Calculated properties

## RbMnP (P4/nmm, #129)
r2SCAN+rVV10 results
net magnetic moment: 0.00 μB per atom

## Mo3Be (Pm-3n)
r2SCAN meta-GGA results
net magnetic moment: 0.00 μB per atom